reaction Rh(hfac)(CO)2* → Rh(hfac)(CO)* + CO* on Rh(111) precovered with 5.7 CO per nm², 1.57 nm² cell, hfac: hexafluoroacetylacetonate
functional: harmonic transition-state theory on rev-vdW-DF2
remark: this method missed its lab check on clean surfaces' barriers; may be too fast, as any rise to the separated fragments isn't counted
log10 of the forward rate constant in s⁻¹ (200 °C): 10.4
log10 of the forward rate constant in s⁻¹ (300 °C): 11.0
log10 of the forward rate constant in s⁻¹ (400 °C): 11.3
log10 of the reaction probability per collision from the gas (300 °C, if the layer doesn't block it): 0.0

reaction Ru(C2H5)Cp(CO)* → Ru(C2H5)(CO)* + (Cp)* on Ru(10-11)
functional: harmonic transition-state theory on optB88-vdW//rev-vdW-DF2
remark: the same calculation in rev-vdW-DF2 missed its lab check on barriers; a bond is so stretched that an adsorbate may be little more than its pieces; only an estimate, as no saddle converged
log10 of the forward rate constant in s⁻¹ (200 °C): 11.9
log10 of the forward rate constant in s⁻¹ (300 °C): 12.0
log10 of the forward rate constant in s⁻¹ (400 °C): 12.1

the reaction MoO2I2* + B* → MoO2I* + BI* on Mo(110) precovered with 23.2 B per nm², 1.12 nm² cell
functional: harmonic transition-state theory on RPBE//rev-vdW-DF2
remark: the path may rise further; only an estimate, as no saddle converged; may be too fast, as any rise to the separated fragments isn't counted
log10 of the forward rate constant in s⁻¹ (200 °C, per site at unit coverages): 4.7
log10 of the forward rate constant in s⁻¹ (300 °C, per site at unit coverages): 6.0
log10 of the forward rate constant in s⁻¹ (400 °C, per site at unit coverages): 7.0

the reaction Ir(acac)(CO)2* → Ir(CO)2* + acac* on Ir(211) precovered with 4.4 Al per nm², 1.82 nm² cell, acac: acetylacetonate
functional: harmonic transition-state theory on RPBE//rev-vdW-DF2
remark: an adsorbed state may be short-lived; no saddle, as the path falls straight to the products; may be too fast, as any rise to the separated fragments isn't counted
log10 of the forward rate constant in s⁻¹ (200 °C): 8.4
log10 of the forward rate constant in s⁻¹ (300 °C): 8.9
log10 of the forward rate constant in s⁻¹ (400 °C): 9.3